formula, case, theory, remark, E(+1/0) - E_VBM [eV], "dε(+1/0)/dP, referenced to the VBM [meV/GPa]", pressure derivative of the (+1/0) level depth below the conduction-band minimum [meV/GPa]
Si, "Cᵢ-B_Si complex, lowest formation energy configuration for each q", r²SCAN, one charge would lose its carrier to a band, -0.21, 9, -27